Relaxed structures from a DFT study of the reaction SiH3Cl* → SiH2Cl* + H* on Ni/Si-terminated NiSi(111) precovered with 8.6 CO per nm²

They can include metastable forms and reference structures, such as a clean host or a free molecule. Learned potentials proposed many of the starting structures, and made any amorphous part.

A slab (C10Ni42O10Si48), relaxed in rev-vdW-DF2 with the first 51 atoms held:
110
Lattice="12.2077 0 0 -3.6401 9.4845 0 0 0 27.5" pbc="T T F"
Si 10.925 0.632 6
Si 5.643 3.794 6
Si 0.36 6.955 6
Ni 10.224 2.833 6.214
Ni 4.942 5.995 6.214
Ni -0.341 9.156 6.214
Si 5.426 0.475 6.349
Si 0.144 3.637 6.349
Si 7.069 6.798 6.349
Si 1.746 1.488 6.425
Si 8.671 4.65 6.425
Si 3.389 7.811 6.425
Ni 3.874 2.291 6.56
Ni -1.409 5.453 6.56
Ni 5.516 8.614 6.56
Si 8.455 1.331 6.774
Si 3.172 4.492 6.774
Si -2.11 7.654 6.774
Ni 6.365 2.25 7.511
Ni 1.083 5.412 7.511
Ni 8.008 8.573 7.511
Ni -0.119 1.743 7.78
Ni 6.806 4.905 7.78
Ni 1.523 8.066 7.78
Si 9.998 2.662 8.517
Si 4.716 5.824 8.517
Si -0.567 8.985 8.517
Ni 2.372 1.702 8.731
Ni 9.297 4.863 8.731
Ni 4.015 8.025 8.731
Si 6.102 0.357 8.942
Si 4.499 2.505 8.866
Si 0.82 3.518 8.942
Si -0.783 5.667 8.866
Si 7.745 6.68 8.942
Si 6.142 8.828 8.866
Ni 8.229 1.16 9.077
Ni 2.947 4.321 9.077
Ni -2.336 7.483 9.077
Si 0.603 0.2 9.291
Si 7.528 3.361 9.291
Si 2.246 6.522 9.291
Ni 10.721 1.119 10.028
Ni 5.438 4.28 10.028
Ni 0.156 7.441 10.028
Ni 4.236 0.612 10.296
Ni -1.046 3.773 10.296
Ni 5.879 6.934 10.296
Si 2.147 1.531 11.033
Si 9.072 4.692 11.033
Si 3.789 7.854 11.033
Ni 8.356 6.859 11.21
Ni 6.682 0.58 11.284
Ni 1.387 3.736 11.291
Si 8.84 1.386 11.352
Si 5.195 2.418 11.432
Si 3.559 4.554 11.372
Si -1.704 7.675 11.402
Si 6.859 8.705 11.433
Ni 2.039 6.329 11.46
Ni 7.304 3.207 11.634
Si -0.07 5.539 11.579
Ni -3.248 9.472 11.623
Si -0.301 2.231 11.871
Si 6.502 5.418 11.89
Si 1.31 8.513 11.876
Ni 9.747 3.111 12.604
Ni 4.966 8.924 12.635
Ni -0.792 9.464 12.581
Ni 3.308 2.646 12.654
Ni -1.996 5.78 12.837
Ni 4.3 6.294 12.759
Si 8.157 6.61 13.522
Si 6.463 0.34 13.61
Si 2.214 6.619 13.707
Ni 5.879 2.595 13.813
Si 1.149 3.622 13.761
Si 0.946 0.442 13.874
Si 9.516 1.154 13.89
Si 7.911 3.832 13.869
Ni 7.419 8.825 13.865
Si 4.194 4.331 13.982
Si -1.093 7.555 13.986
Si 3.885 1.23 14.266
Ni -0.613 2.095 14.254
Ni 6.203 5.426 14.31
Si 5.368 7.571 14.332
Ni 1.034 8.537 14.289
Si -1.545 4.239 14.42
Ni 0.205 5.704 14.421
C 8.05 0.144 14.553
C 2.782 3.247 14.603
C -2.017 8.697 15.289
O 3.085 2.153 15.47
O 4.612 8.579 15.494
C 6.195 2.391 15.555
C 9.105 4.128 15.568
C 7.379 8.6 15.638
C -0.457 2.11 16.044
C 6.143 5.489 16.106
C 1.276 8.601 16.062
C 0.24 5.63 16.209
O -1.984 8.73 16.486
O 6.35 2.222 16.683
O 8.794 4.187 16.714
O 7.407 8.451 16.78
O -0.3 2.144 17.179
O 6.031 5.55 17.245
O 1.492 8.649 17.187
O 0.358 5.523 17.346
